First-principles data

According to one-shot HSE06 on r²SCAN+rVV10 orbitals and geometries, an isolated slab with 8 metal-atom layers built from bulk P42/nmc HfO2 in the (112) orientation (indexed on a 3.6 × 3.6 × 5.2 Å cell, with 3 × (O replaced by NH) on each face per 36 Å² cell) (remark: this method missed its lab check; sensitive to the arrangement of H; the k-mesh can miss a band edge) has an ionisation energy (from the bulk band edge, mean of both faces) of 6.22 eV.